Calculated properties

Formula  Space group  Method  Formation energy [eV/atom]
MnInO3  P63/mmc  GGA-PBE  -1.60
CdMn$_{3}$O$_{6}$  R3, no. 146  r²SCAN+U  -1.83
lithium orthoantimonate  C2/c, no. 15  r²SCAN  -2.00
RbLiY2S4  R-3m  r²SCAN+rVV10  -2.15